{"compound": "clean Mo(110)", "system": "C atom (in C8H20N2Si; bonded to 3 H and C; 4.0 Å above the adsorbate-free surface's top heavy atom; one of 2 alike) of reacted SiH2(NEt2)2 (split into C8H21N2Si (on Mo) and H (on Mo)), adsorbed at an areal density of 0.65/nm²", "method": "r2SCAN+rVV10", "remark": "other products may be lower", "d_min(C–H) [Å]": 1.09, "longest C–H bond length [Å]": 1.10, "d(C–C) [Å]": 1.52}